formula	space group	method	K0 [GPa]
F6SrTe	Fm-3m	PBEsol	48
GeO4Ti	Cmmm	PET-OMAD-S (machine-learned potential)	220